At the r2SCAN level, an ordered alloy with Zn substituting for 1 of 16 Si atoms in Si (silicon) (Fd-3m) (Si15Zn (F-43m), uncharged cell, pure shear stress on (111) along [11-2], other stresses zero) shows a length of the most stretched Si–Zn bond at 17.5% shear strain of 2.387 Å, a length of the most stretched Si–Zn bond at 21% shear strain of 2.401 Å, a length of the most stretched Si–Zn bond at 24.5% shear strain of 2.419 Å, a length of the most stretched Si–Zn bond at 28% shear strain of 2.440 Å, a length of the most stretched Si–Zn bond at 31.5% shear strain of 2.462 Å and a length of the most stretched Si–Zn bond at 35% shear strain of 2.483 Å.